Computed values

Task: estimate the r2SCAN+rVV10 with HSE06 band edges result for a vertical BiOI/In2Se3-oct heterostructure of monolayers.
Answer: electron barrier from the lower sheet into the upper 0.600 eV

Task: estimate the r2SCAN+rVV10 with HSE06 band edges result for Mo0.5W0.5Te2 on ZrSeS (remark: unreliable, as it has next to no gap).
Answer: electron barrier from the lower sheet into the upper 1.111 eV

Task: estimate the r2SCAN+rVV10 with HSE06 band edges result for a vertical PtSeTe/HfSeS heterostructure of monolayers (remark: unreliable, as it has next to no gap).
Answer: electron barrier from the lower sheet into the upper 0.920 eV

Task: estimate the r2SCAN+rVV10 with HSE06 band edges result for a vertical InSe/ZrNCl heterostructure of monolayers.
Answer: electron barrier from the lower sheet into the upper 0.457 eV

Task: estimate the r2SCAN+rVV10 with HSE06 band edges result for a vertical SnS2/MoTe2 heterostructure of monolayers (remark: unreliable, as it has next to no gap).
Answer: electron barrier from the lower sheet into the upper -1.164 eV

Task: estimate the r2SCAN+rVV10 with HSE06 band edges result for a vertical HfS3/InSe heterostructure of monolayers.
Answer: electron barrier from the lower sheet into the upper -0.538 eV

Task: estimate the r2SCAN+rVV10 with HSE06 band edges result for a vertical PtSTe/WSi2N4 heterostructure of monolayers.
Answer: electron barrier from the lower sheet into the upper -0.718 eV

Task: estimate the r2SCAN+rVV10 with HSE06 band edges result for a vertical GaGeTe/MoSi2N4 heterostructure of monolayers.
Answer: electron barrier from the lower sheet into the upper -0.177 eV